Computed values

tetragonal Y2O2Te (space group I4/mmm) was studied in DFT (r2SCAN) (remark: without LO-TO splitting), where its maximum zone-center phonon frequency (no LO-TO splitting) equals 517 cm-1.